First-principles data

ordered Hf$_{0.25}$Zr$_{0.75}$O$_2$ (space group Pmm2); PBE; mean electron effective mass 0.85 electron masses
Sc2In3AlN6 (space group Fmmm), +1.5% shear strain between [010] and [001]; r²SCAN; mean electron effective mass 0.16 electron masses
cubic silver niobium oxide, fixed NaNbO$_3$ cell; mBJ; mean electron effective mass 0.48 electron masses
HfGeO4 (space group I41/a), -1.5% uniaxial strain along [100]; PBE (remark: doubtful); mean electron effective mass 0.72 electron masses
CdZrTa$_2$O$_8$ (space group Cm); PBEsol; mean electron effective mass 1.06 electron masses
BiSH (space group P4/nmm); PBE; mean electron effective mass 0.17 electron masses
Ge2Bi2SeTe4 (space group Cm), +2% biaxial strain in the (001) plane; r²SCAN (remark: doubtful: the k-points may have missed a band edge, or a crossing of bands); mean electron effective mass 0.10 electron masses
Mg$_3$Cd$_3$S$_4$Se$_2$ (space group Cm), shear strain of +2.25% between the [010] and [001] directions; PBEsol (remark: doubtful); mean electron effective mass 0.26 electron masses
GaInO$_3$ (space group Cm); PBEsol; mean electron effective mass 0.18 electron masses
ordered Ga$_{0.875}$Al$_{0.125}$P (space group P3m1), (0001) biaxial strain, ε$_∥$ = -3%, ε$_⊥$ = 0; PBEsol; mean electron effective mass 0.32 electron masses
TiGeO$_4$ (space group Pnc2); LAK; mean electron effective mass 1.47 electron masses
Li3PS2Se2 (space group P-421m), Cmm2 order with 29% unlike pairs; PBE; mean electron effective mass 0.71 electron masses
Ge$_2$BiSbTe$_5$ (space group Cm), (010)-plane biaxial strain: +3%; PBE (remark: doubtful: the gap is so narrow that the bands may be inverted); mean electron effective mass 0.11 electron masses
Li2Si2O5 (space group Ccc2); PBE; mean electron effective mass 0.57 electron masses
GaTe (gallium(II) telluride), 2D form; LDA (remark: doubtful: the result may have an error that comes from the set-up or the analysis); mean electron effective mass 0.27 electron masses
RbLaAu$_4$O$_8$ (space group I$\bar{4}$); PBEsol (remark: doubtful: the k-points may have missed a band edge, or a crossing of bands); mean electron effective mass 1.33 electron masses
ordered Cs$_{0.5}$Rb$_{0.5}$CdF$_3$ (space group Fm$\bar{3}$m), uniaxial [111] strain of +2%, laterally clamped; mBJ; mean electron effective mass 0.56 electron masses
half-Heusler LiMgP (space group F$\bar{4}$3m); revPBE; mean electron effective mass 0.32 electron masses
ordered W$_{0.25}$Mo$_{0.75}$S$_{1.5}$Se$_{0.5}$ (space group Cm), pressurized to 6 GPa; PBE+D3(BJ) (remark: doubtful); mean electron effective mass 0.48 electron masses
ordered Ga$_{0.5}$Al$_{0.5}$P (space group P3m1), (11$\bar{2}$0)-plane biaxial strain: +2.4%; PBEsol (remark: doubtful); mean electron effective mass 0.29 electron masses
Sr$_2$OF$_2$ (space group Cmmm); TPSS; mean electron effective mass 0.56 electron masses
NaAgGeO$_3$ (space group Pmm2); PBE; mean electron effective mass 0.32 electron masses
ordered SnS$_{0.75}$Se$_{1.25}$ (space group Cm); LDA (remark: doubtful); mean electron effective mass 0.25 electron masses
Cs$_4$F$_2$ICl (space group P4/mnc); LDA; mean electron effective mass 0.57 electron masses